| Compound | Space group | System | Functional | Remark | Result |
|---|---|---|---|---|---|
| Ti6RuCu5 | Cmm2 | - | r2SCAN+rVV10 | - | volume 14.1 Å³/atom |
| Sc3PtZn3Si2 | P-62m | (10-10) surface, 11.3 Å film | HSE06 | - | density of states within about 0.2 eV of the Fermi level 0.264 states/eV per atom |
| LaGa2Al4 | Cmmm | (100) surface, 8.5 Å film | HSE06 | - | density of states within about 0.2 eV of the Fermi level 0.385 states/eV per atom |
| Ta2NbSi2 | P4/mbm | (100) surface, 10.0 Å film | LDA | - | calculated band gap 0.00 eV |
| Mg2Nb2O7 (110) | C2/m, No. 12 | 10.4 Å film | r²SCAN | - | surface energy 0.70 J/m2 |
| Sr2Ag2NiO2Se2 (100) | I4/mmm, No. 139 | 5.9 Å film | HISS | - | ionization energy 4.05 eV |
| VPtGa (100) | I4mm, No. 107 | 9.7 Å film | HSE06 | - | density of states within about 0.2 eV of the Fermi level 0.344 states/eV per atom |
| SrPd2InSi | P4/nmm, No. 129 | - | HISS | - | density of states within about 0.4 eV of the Fermi level 0.421 states/eV per atom |
| Ca2AgAuAs2 (11-20) | P-6m2, No. 187 | 6.6 Å film | r²SCAN | - | mean distance to the nearest neighbour 2.677 Å; distance between the film's outermost nuclei 4.973 Å; shortest distance between two atoms 2.497 Å |
| CuIrPt2Ni4Al8 | C2/m, No. 12 | - | mBEEF | - | density of states within about 0.4 eV of the Fermi level 0.395 states/eV per atom |
| Al6AsSb5 | C2, No. 5 | - | r²SCAN | - | hole mass (harmonic mean over directions) 0.210 m_e |
| PtCuAl (11-20) | P-3m1, No. 164 | 8.5 Å film | rev-vdW-DF2 | - | density of states within about 0.2 eV of the Fermi level 0.352 states/eV per atom |
| Bi4Sb2Se4Te5 | Cm | sheet, 1 layer | HSE06+D3 | doubtful | ionization energy 5.57 eV |
| Ti6AlAs2 | P-62m, No. 189 | - | GGA-PBEsol | - | density of states within about 0.4 eV of the Fermi level 0.623 states/eV per atom; shear modulus (Hill average) 71.27 GPa; Young's modulus (Hill average) 182.4 GPa; elastic constant C11 242.1 GPa; elastic constant C12 99.48 GPa; elastic constant C13 98.34 GPa |
| Ba2IrCu | R3m | Pt substituting for Cu, 1 in 7 | r2SCAN+SOC | - | density of states within about 0.4 eV of the Fermi level 0.652 states/eV per atom |
| SrSiVBiO8 | P3, No. 143 | - | r²SCAN | - | energy of formation -2.19 eV/atom |
| MgZrPtPd | F-43m | (110) surface, 13.7 Å film | rMS-RPBEl | doubtful | density of states within about 0.2 eV of the Fermi level 0.628 states/eV per atom |
| HfZr3WC5 | R3m, No. 160 | neutral Zr-site vacancy (site 1 of 3), 30-atom cell, from the pure elements | PET-MAD-S 1.6 (machine-learned potential) | - | defect formation energy 8.89 eV |
| HfNiGe2 (100) | Pmn21, No. 31 | 5.8 Å film | PET-OMAD-S (machine-learned potential) | - | surface energy 1.39 J/m2 |
| AgIn3As2Se2 | P-4m2, No. 115 | neutral As-site vacancy, 32-atom cell, from the pure elements | MACE-MPA-0 (machine-learned potential) | - | defect formation energy 2.03 eV |
| W4STe7 | Cm, No. 8 | neutral S interstitial, 24-atom cell, from the pure elements | HSE06 | doubtful: it includes the strain energy of another functional's geometry | defect formation energy 1.72 eV |
| Mo15Co | Pm-3m | neutral Mo vacancy (site 1 of 4), 32-atom cell | r²SCAN | - | mean outward shift of the defect site's first shell of neighbours -0.024 Å; largest shift of a host atom 0.029 Å |
| RbCo2Se2 | I4/mmm, No. 139 | - | GGA-PBEsol | - | lattice constant a 3.814 Å; lattice constant c 13.60 Å; density 6.065 g/cm³; mean distance to the nearest neighbour 2.531 Å; mean distance from Rb to its 20 nearest neighbours 3.688 Å |
| TiTaAl2C4 (010) | C2/m, No. 12 | 6.2 Å film | LDA | - | ionization energy 5.22 eV |